* Al<sub>6</sub>Co<sub>6</sub>Ti (Immm), ε<sub>biax</sub> = -1% in the (001) plane: PBEsol+DMFT largest persistent d-electron local moment in the paramagnet 0.403 Bohr magnetons, largest instantaneous d-shell moment m<sub>inst</sub> 1.680 Bohr magnetons, quasiparticle mass renormalisation 1.542
* SSn<sub>2</sub>Te<sub>3</sub> (P-3m1): LDA electronic DOS in a window of about ±0.4 eV centered on the Fermi energy 0.533 states/eV per atom